Ta3Al (Pm-3n), Nb substituting for Ta, 1 in 24 by DFT-r2SCAN -> lattice parameter along the a axis 5.179 Å, average distance from the dopant site to its 14 nearest neighbors 3.017 Å, relative change in volume per atom 0.025 %